Simulation summary

formula & symmetry & method & result \\
\hline
monoclinic RbPO₃ & P2₁/c & r2SCAN & conduction-band effective mass at 2° from the a axis 0.55 mₑ; electron mass transverse to that direction 0.52 mₑ \\
C14H10CuN2O8 & P-1 & r2SCAN+rVV10 & effective mass of electrons along the crystallographic a axis 2.5 mₑ \\
tetragonal CsKHgO₂ & I4mm & r2SCAN & electron effective mass in the ab plane 1.2 mₑ; electron mass parallel to the c-axis 1.1 mₑ \\
Cs2GeI4 & I4/mmm & r2SCAN+rVV10 & electron effective mass in the ab plane 0.13 mₑ; electron mass parallel to the c-axis 18 mₑ \\
orthorhombic Ga₂SiF₆ & Pnnm & r2SCAN & electron mass parallel to the c-axis 0.84 mₑ; effective mass of electrons along the crystallographic a axis 0.96 mₑ; effective mass of electrons along the crystallographic b axis 1.1 mₑ \\
rhombohedral Li₃BaMnN₃ & R3̄ & r2SCAN & electron effective mass in the ab plane 2.6 mₑ; electron mass parallel to the c-axis 11 mₑ \\
tetragonal CoNb₂O₆ & P4₂/mnm & r2SCAN+U & electron effective mass in the ab plane 4.8 mₑ; electron mass parallel to the c-axis 1.1 mₑ \\
CsMnTe2 & C2/m & r2SCAN+rVV10 & effective mass of electrons along the crystallographic b axis 0.44 mₑ; electron effective mass along a direction 23° from [101̄] 5.3 mₑ; electron effective mass along a direction 30° from [101] 13 mₑ \\
orthorhombic Nb₂PS₁₀ & P2₁2₁2 & r2SCAN+rVV10 & electron mass parallel to the c-axis 1.5 mₑ; effective mass of electrons along the crystallographic a axis 1.9 mₑ; effective mass of electrons along the crystallographic b axis 2.9 mₑ \\
triclinic Rb₈CmO₆ & P1̄ & r2SCAN+rVV10 & electron effective mass along a direction 19° from [101] 6.8 mₑ; electron effective mass along a direction 18° from [011̄] 15 mₑ; electron effective mass along a direction 15° from [11̄1̄] 18 mₑ \\
hexagonal Na₃Ba₂B₆O₁₂F & P6₃/m & r2SCAN & electron effective mass in the ab plane 0.67 mₑ; electron mass parallel to the c-axis 0.39 mₑ \\
tilasite (CaMg(AsO₄)F) & - & r2SCAN & effective mass mn* for electrons 30° away from the c axis 0.47 mₑ; effective mass of electrons along the crystallographic b axis 0.50 mₑ; electron effective mass m* along a direction tilted 30° from the reciprocal axis a* 0.55 mₑ \\